Simulation summary

[SG4] tetragonal CaPd2GeSi (P4/nmm), V_Si[0] center, 40-atom cell: density of electronic states g(E) within roughly 0.4 eV on either side of the Fermi level = 0.469 states/eV per atom
[r²SCAN+SOC] rhombohedral La2Rh (R-3m): density of electronic states g(E) within roughly 0.2 eV on either side of the Fermi level = 1.046 states/eV per atom, Fermi-surface average of v_F = 3.556 10⁵ m/s
[vdW-DF2] triclinic Ti6Cr2C3N5 (P1): density of electronic states g(E) within roughly 0.4 eV on either side of the Fermi level = 0.341 states/eV per atom, spin polarization ratio near the Fermi energy = -13.92 %, max. atomic spin moment m_s = 2.018 μ_B
[DFT-HSE06] Tl5Cl3Br2 (C2/m), (010) surface, 4.4 Å film: mean NN distance = 3.000 Å, film thickness (nucleus to nucleus) = 2.724 Å, smallest interatomic separation = 2.889 Å
[DFT-PBEsol] AlSb (F-43m), Hg substituting for Al, 1 in 27: ΔE_sub = 0.95 eV
[DFT-HSE06] tetragonal Ca2Ni4InSb3 (P-4m2), Sb_Ni[0] center (site 2 of 3), 30-atom cell, from the pure elements (remark: doubtful: it includes the strain energy of another functional's geometry): formation energy E_f = 1.82 eV
[MACE-MPA-0 (machine-learned potential)] tetragonal BaLa2FeS5 (I4/mcm), V_Ba[0] center, 36-atom cell, from the pure elements: formation energy E_f = 4.77 eV
[DFT-r2SCAN] indium vanadate-III, Ga_V center, 1 in 6: net spin magnetic moment per cell = 2 μ_B, max. atomic spin moment m_s = 0.790 μ_B
[HSE06+D3(BJ)] TaSe2 (P-6m2), I substituting for Se (site 1 of 4), 1 in 24: density of electronic states g(E) within roughly 0.4 eV on either side of the Fermi level = 0.522 states/eV per atom
[PBEsol+DMFT] M-type lutetium tantalate (C2/c), Ni_Ta center, 1 in 4: maximum dynamically screened moment of a d shell in the paramagnetic state = 0.359 μ_B, maximum instantaneous local moment of a d shell = 1.289 μ_B
[HSE03] cubic RhPSe (P2_13): theoretical energy gap = 1.73 eV
[SCAN0] Zn3MoN4 (Pmn21), C substituting for N (site 2 of 3), 1 in 16 (remark: doubtful): theoretical largest eigenvalue gap in the neighborhood of the Fermi level = 1.996 eV